Simulation summary

Y(SeO4)F (C2/m) by r²SCAN → maximum polar-mode LO frequency ωLO 1021 1/cm
VO2 (Pbca) by r2SCAN+U and HSE06 → maximum polar-mode LO frequency ωLO 893 1/cm
BaY4Si5O17 (P21/m) by r²SCAN → maximum polar-mode LO frequency ωLO 1137 1/cm
Sr4HfO6 (R-3c) by r²SCAN → maximum polar-mode LO frequency ωLO 562 1/cm
YWN3 (C2/c) by r²SCAN → maximum polar-mode LO frequency ωLO 1048 1/cm
ZnSeO3 (Pbca) by r²SCAN → maximum polar-mode LO frequency ωLO 863 1/cm
Mn(H2SO4)2(HSO4)2 (P21/c) by r2SCAN+U+rVV10 and HSE06 → maximum polar-mode LO frequency ωLO 3166 1/cm
Li2Mn(SO4)2 (P21/c) by r2SCAN+U and HSE06 → maximum polar-mode LO frequency ωLO 1234 1/cm
FeSi4P4 (P1) by r²SCAN → maximum polar-mode LO frequency ωLO 531 1/cm
beta-Al2TiO5 (Cmcm) by r²SCAN → maximum polar-mode LO frequency ωLO 957 1/cm
Ca2BN2F (Pnma) by r²SCAN → maximum polar-mode LO frequency ωLO 1821 1/cm
AgIO4 (I41/a) by r²SCAN → maximum polar-mode LO frequency ωLO 807 1/cm
Mg(NH3)2Br2 (Pnma) by r2SCAN and r2SCAN+rVV10 → maximum polar-mode LO frequency ωLO 3521 1/cm
manganotantalite (MnTa2O6) by r2SCAN+U and HSE06 → maximum polar-mode LO frequency ωLO 877 1/cm
Ba5Ru2O10 (C2221) by r2SCAN and HSE06 → maximum polar-mode LO frequency ωLO 741 1/cm
NaSr4Sb3O12 (P21/c) by r²SCAN → maximum polar-mode LO frequency ωLO 791 1/cm
Ca3MoO6 (P21/c) by r²SCAN → maximum polar-mode LO frequency ωLO 750 1/cm
SrS3 (P-421m) by r²SCAN → maximum polar-mode LO frequency ωLO 471 1/cm
YCuZnAs2 (P3m1) by r²SCAN → maximum polar-mode LO frequency ωLO 238 1/cm
Sr6MnN5 (P63/mcm) by r2SCAN and HSE06 → maximum polar-mode LO frequency ωLO 721 1/cm
2H-GaAs by r²SCAN → maximum polar-mode LO frequency ωLO 287 1/cm [measured: GaAs (F-43m): zone-centre LO phonon = 292 cm⁻¹ (300 K, Raman)]
BaS2 (Immm) by r2SCAN and r2SCAN+rVV10 → maximum polar-mode LO frequency ωLO 233 1/cm
Rb2NaRhF6 (Fm-3m) by r²SCAN → maximum polar-mode LO frequency ωLO 566 1/cm
Er(OH)2Cl (P21/m) by r2SCAN and r2SCAN+rVV10 → maximum polar-mode LO frequency ωLO 3717 1/cm
Hf2Ni2InSb (I-42d) by r²SCAN → maximum polar-mode LO frequency ωLO 251 1/cm
RbAu (Pm-3m) by r²SCAN → maximum polar-mode LO frequency ωLO 90 1/cm
Ba2MgSnS5 (Cmc21) by r2SCAN and r2SCAN+rVV10 → maximum polar-mode LO frequency ωLO 385 1/cm
IrSiS (P21) by r²SCAN → maximum polar-mode LO frequency ωLO 528 1/cm
Cu2HgSiTe2S2 (C2) by r²SCAN → maximum polar-mode LO frequency ωLO 483 1/cm
La2TeS2 (P-3m1) by r2SCAN and r2SCAN+rVV10 → maximum polar-mode LO frequency ωLO 300 1/cm
Pb2HgCrO6 (P-1) by r2SCAN and r2SCAN+rVV10 → maximum polar-mode LO frequency ωLO 943 1/cm
CuPt-ordered In2AsP (R3m) by r2SCAN and r2SCAN+rVV10 → maximum polar-mode LO frequency ωLO 329 1/cm